DFT results

When Ni4P2Tb (P42/mnm, No. 136) is calculated with DFT-r2SCAN, the ρλ along the worst axis is 19.2 ×10⁻¹⁶ Ω m².
When Mg6IrCu5 (Cmmm) is calculated with DFT-r2SCAN, the ρλ along the worst axis is 10.8 ×10⁻¹⁶ Ω m².
We ran DFT-r2SCAN on YPd3Au4 (I4/mmm) and found that its ρλ along the worst axis is 24.7 ×10⁻¹⁶ Ω m².
We ran DFT-r2SCAN on CuPd8Zn2 (C2/m, No. 12) and found that its ρλ along the worst axis is 17.2 ×10⁻¹⁶ Ω m².
When B4CrMg (P6/mmm, No. 191) is calculated with DFT-r2SCAN, the ρλ along the worst axis is 125 ×10⁻¹⁶ Ω m².
When Mn3Ti (C2/m, No. 12) is calculated with DFT-r2SCAN, the ρλ along the worst axis is 58.2 ×10⁻¹⁶ Ω m².
When CuLaMnSi2 (I-4m2, No. 119) is calculated with DFT-r2SCAN, the ρλ along the worst axis is 21.1 ×10⁻¹⁶ Ω m² and the spin polarisation of the current is 48 %.
When V8Fe (I4/mmm) is calculated with DFT-r2SCAN, the ρλ along the worst axis is 9.86 ×10⁻¹⁶ Ω m² and the spin polarisation of the current is 24 %.
When ZrTaAg (P4/nmm) is calculated with DFT-r2SCAN, the ρλ along the worst axis is 16.1 ×10⁻¹⁶ Ω m².
We ran DFT-r2SCAN on TaTiW6 (P4/mmm, No. 123) and found that its ρλ along the worst axis is 8.74 ×10⁻¹⁶ Ω m².
We ran DFT-r2SCAN on Ga2Th3 (P4/mbm, No. 127) and found that its ρλ along the worst axis is 18.9 ×10⁻¹⁶ Ω m² and its spin polarisation of the current is 10 %.
When Ir2MgSi2 (P4/nmm, No. 129) is calculated with DFT-r2SCAN, the ρλ along the worst axis is 37.4 ×10⁻¹⁶ Ω m².
We ran DFT-r2SCAN on B4NiTb (I4/mmm, No. 139) and found that its ρλ along the worst axis is 22.8 ×10⁻¹⁶ Ω m².
We ran DFT-r2SCAN on NiSc3Zr (C2/m, No. 12) and found that its ρλ along the worst axis is 27.8 ×10⁻¹⁶ Ω m² and its spin polarisation of the current is 7 %.
We ran DFT-r2SCAN on Ba8NiAu3 (C222) and found that its ρλ along the worst axis is 41.3 ×10⁻¹⁶ Ω m².
We ran DFT-r2SCAN on AgAlGa2Y (I-4m2, No. 119) and found that its ρλ along the worst axis is 32.2 ×10⁻¹⁶ Ω m².